{"compound": "a Σ5(310) grain boundary in Cu with S in hole 1", "method": "LDA (Quantum ESPRESSO, on a learned potential's structure)", "segregation energy per defect [eV]": -0.668, "boundary energy [J/m²]": 0.513}